First-principles data

CH₃C(CH₂)OH on the (211) surface of rhodium / rev-vdW-DF2 / shortest C–Rh bond length between adsorbate and surface 2.14 Å / shortest O–Rh bond length between adsorbate and surface 2.29 Å / largest C-C bond length inside the adsorbate 1.50 Å / C–O bond length in the adsorbate 1.43 Å